Computed values

| crystal | space group | system | theory | remark | result |
|---|---|---|---|---|---|
| reactant complex of the gas-phase abstraction WH2Cp2 + F → WHCp2 + HF | - | 2S+1 = 2 | r²SCAN-D4//ωB97X-D3(BJ) | not checked against measurements; strong spin-orbit coupling is left out | relative enthalpy at 298 K (vs. separated reactants) -274.5 kJ/mol |
| amorphous In-Ga-Zn oxide (In:Ga:Zn = 3:2:1) | - | O atom (bonded to 1 In and 2 Ga; 2.79 Å from the defect) at interstitial H (charge -1; as H on metal; nearest metals Ga at 1.6 Å, Zn at 1.8 Å, Ga at 2.9 Å, Ga at 3.2 Å and In at 3.4 Å) | HSE06 on r²SCAN geometries | such values missed their lab check; a learned potential made the glass; usually not the lowest form at this charge | C_Q (e²qQ/h) of ¹⁷O 6.60 MHz |
| ordered Ga₀.₂₅Al₀.₇₅P | P-43m, no. 215 | Te_P, chemically ordered alloy, elemental reservoirs (Δμ_i = 0 for all species) | r²SCAN with HSE06 band edges | not checked against measurements | energy of defect formation with the Fermi level at the gap centre 0.69 eV; favored charge state for the Fermi level at the gap center 1 e |
| an extra Ti atom in hydrogenated amorphous silicon nitride (SiN:H) with 20% H | - | charge +4, Fermi level at mid-gap, mean over cells' lowest sites | HSE06 on r²SCAN geometries | not checked against measurements; the glass is a bond-switching model | E_sol (ref. free Ti atom) 0.31 eV |
| HfO2 | Pca21 | Si on Hf's site next to Ta on Hf's site, charge -2, spin 1/2, about C1 symmetry, nucleus: Hf with 7 O at 2.01 to 2.38 Å, 3.36 Å from the atom with the most spin | DD-PBE0 on HSE06 geometries | hardly checked against measurements for such a metal; the electron may be partly the host's own; the isotropic part lacks core polarization | ¹⁷⁷Hf Fermi contact hyperfine interaction 7.65 MHz; ¹⁷⁷Hf dipolar HFC A_dip (A∥ = A_iso + 2A_dip) 0.23 MHz |
| transition state of the gas-phase ligand exchange TiHCpCl2 + SiH4 → TiH2CpCl + SiH3Cl | - | singlet PES | ωB97X-D3(BJ) | - | length of the developing silicon–chlorine bond 2.30 Å; Mayer bond order (MBO) of the Si–Cl bond being formed 0.65 |
| amorphous ternary oxide containing indium and gallium in a mole ratio of 2 to 1 | - | Ga atom (bonded to 5 O; 3.96 Å from the defect) at an O vacancy holding one H (charge +1; as H on metal; the missing O was bonded to 3 In and 1 Ga; nearest metals In at 2.2 Å, In at 2.2 Å, In at 2.2 Å, Ga at 2.3 Å and Ga at 4.0 Å) | HSE06 on r²SCAN geometries | such values missed their lab check; a learned potential made the glass | C_Q(⁷¹Ga) -14.4 MHz |
| amorphous InGaZnO_x (In/Ga/Zn molar ratio 1/3/6) | - | Zn atom (with a share of the trapped electrons; neighbours O at 1.97, 2.08 and 2.19 Å; nearest metal Ga at 2.56 Å; 1.3 Å from the defect) at an O vacancy (charge 0; the missing O was bonded to 1 Ga and 2 Zn; nearest metals Zn at 1.3 Å, Ga at 1.6 Å, Ga at 2.8 Å, Zn at 2.9 Å and Zn at 3.4 Å) | HSE06 ΔSCF on r²SCAN geometries | not checked against measurements; a learned potential made the glass | ΔBE(Zn 2p) relative to the Zn mean in the defect-free film 0.00 eV |